Computed values

Compound & Symmetry & Case & Theory & Remark & Result \\
\hline
Bi$_2$InS$_4$I & C2/m & point defect As$_{\mathrm{S}}$ (next to 1 Bi and 2 In), 1 of 24 replaced & DD-PBE0 & - & computed maximum gap around the Fermi energy 0.961 eV; computed energy gap between occupied and unoccupied states 0.770 eV; M$_{tot}$ per cell 1 μ_B; max. atomic spin moment m$_s$ 0.297 μ_B \\
SnSi7Ge8 & P-4m2 & - & DFT-PBEsol & - & computed energy gap between occupied and unoccupied states 0.199 eV \\
SrY$_4$Se$_5$ & C2/m & (110) slab, t$_{film}$ = 7.7 Å & HSEsol & doubtful: it includes the strain energy of another functional's geometry & surface energy γ 1.00 J m⁻² \\
Ge$_8$S$_3$Se$_4$Te & Cm & neutral point defect V$_{\mathrm{Ge}}$ (site 2 of 8), 48-site supercell, all Δμ = 0 relative to the elemental phases & MACE-MPA-0 (machine-learned potential) & - & E$_f$ -0.37 eV \\